Simulation summary

KAsO2 (R-3m, rhombohedral); PBE; harmonic average of the effective mass of holes over crystal directions 2.281 m_e